Calculated properties

## ZrAs (zirconium monoarsenide) (space group No. 160)
DFT-r2SCAN results
ρ0λ within the basal plane: 46.50 10⁻¹⁶ Ω m²
product of resistivity and electron mean free path along the c direction: 87.97 10⁻¹⁶ Ω m²

## ordered ZnS0.5Se0.5 (space group No. 122), biaxially strained by -1% in the (110) plane
MACE-MPA-0 (machine-learned potential) results
energy relative to the unstrained structure: 1.662 meV atom⁻¹
average in-plane stress (σxx + σyy)/2 (tensile > 0): -1.222 GPa

## AuSbO4 (space group No. 15)
DFT-PBEsol results
bulk modulus B0: 38 GPa

## PbRuTeO6 (space group No. 149)
DFT-r2SCAN results
maximum local spin moment: 1.272 Bohr magnetons

## CsInS2 (space group I-4m2)
DFT-r2SCAN results
E_f: -1.14 eV per atom

## Li2HgSe (space group No. 225)
PET-MAD-S 1.6 (machine-learned potential) results
average volume per atom: 19.4 Å³/atom

## CaGeTe2 (space group No. 6)
DFT-r2SCAN results
hole effective mass (harmonic mean over directions): 0.480 m_e

## GdPdSb (space group F-43m)
DFT-r2SCAN results
frequency of the lowest Γ-point optical mode (negative values denote imaginary frequencies): 135.2 cm⁻¹

## SrHfAu2 (space group No. 123)
HISS results
calculated energy band gap: 0.00 eV

## Li2CuSb (space group No. 216)
DFT-PBEsol results
shear modulus (VRH average): 38.66 GPa
Hill-averaged Young's modulus: 95.12 GPa
elastic stiffness constant C11: 82.23 GPa
elastic stiffness constant C12: 47.05 GPa
elastic stiffness constant C44: 65.00 GPa

## MoP2 (space group C2/m), at 6 GPa
DFT-PBEsol results
remark: without LO-TO splitting
highest-frequency Γ mode without LO–TO splitting: 506 cm⁻¹

## SrLa2TiO6 (space group No. 148), cell parameters taken from CaLa2TiO6
DFT-HSE06 results
calculated energy band gap: 5.02 eV

## YCd2AsO6 (space group No. 146)
DFT-PBEsol results
remark: without LO-TO splitting
highest-frequency Γ mode without LO–TO splitting: 716 cm⁻¹

## NiFe3 (space group No. 47)
EAM (force field) results
remark: doubtful: it relaxed to a cell whose proportions differ from the given one's by over 8%
frequency of the lowest Γ-point optical mode (negative values denote imaginary frequencies): 76.76 cm⁻¹

## ScGaIn2S6 (space group No. 6), cell parameters taken from ScGaBi2S6
DFT-r2SCAN results
calculated energy band gap: 1.83 eV

## rutile ruthenium(IV) oxide
DFT-HSE06 results
DOS near EF (about ±0.4 eV): 0.233 states/eV per atom